Simulation summary

tetragonal Au$_{4}$RuSc$_{5}$ (space group P4/mmm) / PBEsol+SOC / density of states within about 0.4 eV of the Fermi level 0.704 states/eV per atom